Computed values

| Compound | Space group | Case | Method | Remark | Work function Φ [eV] |
|---|---|---|---|---|---|
| Ca<sub>4</sub>ZrPd<sub>5</sub> | - | thin (110)-oriented layer, about 10 Å thick ({110} on the underlying cubic axes), with La for the outermost Ca | PBEsol | - | 2.93 |
| (101)-oriented Fe<sub>5</sub>Co<sub>3</sub>Pd<sub>2</sub> surface | P4/mmm, No. 123 | 10.8 Å film | PBEsol | - | 4.29 |
| (100)-oriented LiEuO<sub>2</sub> surface | Pnma, No. 62 | 16.9 Å film | PBEsol | - | 4.31 |
| V3C2 | Cmcm | (010) surface, 4.6 Å film | HSE06 | - | 4.77 |
| Zr<sub>4</sub>N<sub>5</sub> | - | thin (100)-oriented layer, about 11 Å thick, with P for the outermost N | HSE06 | - | 4.16 |
| (001)-oriented Ti<sub>3</sub>MoIr surface | Cmcm, No. 63 | 8.8 Å film | PBEsol | - | 4.56 |
| YSI | - | Br<sub>S</sub> center in a sheet, 1 in 12 | SCAN+rVV10 | doubtful | 3.81 |
| (110)-oriented V<sub>8</sub>Ru surface | I4/mmm, No. 139 | 6.3 Å film | PBEsol | - | 4.89 |
| (110)-oriented Sc<sub>5</sub>Pt<sub>4</sub>Sn surface | P4/mmm, No. 123 | 9.2 Å film | HSE06 | - | 3.67 |
| (101)-oriented Sc<sub>2</sub>Sb surface | P4/nmm, No. 129 | 7.3 Å film | LDA | - | 2.70 |
| (10-10)-oriented CaY<sub>2</sub>Cu<sub>6</sub> surface | P6/mmm, No. 191 | 12.5 Å film | SG4 | - | 3.61 |
| (10-11)-oriented Co<sub>2</sub>ZnSn<sub>4</sub> surface | R-3m, No. 166 | 7.2 Å film | HISS | doubtful | 4.68 |